## wurtzite GaN (P63mc), Be on Ga's site next to Ca on Ga's site, charge -1, spin 1/2, about C1 symmetry, nucleus: Ga with 4 N at 1.91 to 1.98 Å, 1.98 Å from the atom with the most spin
r²SCAN on HSE06 geometries results
⁶⁹Ga nuclear quadrupole coupling eQV_zz/h: 14.4 MHz
net spin within the atom's Voronoi cell: -0.006 electrons

## beta-Ga2O3 (C2/m), Be on Ga's site next to Li on Ga's site, charge -2, spin 1/2, on the Ga site with 4 O at a mean 1.84 Å and the Ga site with 6 O at a mean 2.00 Å, about C1 symmetry, nucleus: Ga with 4 O at 1.82 to 1.86 Å, 3.57 Å from the atom with the most spin
DD-PBE0 on HSE06 geometries results
⁶⁹Ga nuclear quadrupole coupling eQV_zz/h: -20.5 MHz
net spin within the atom's Voronoi cell: -0.001 electrons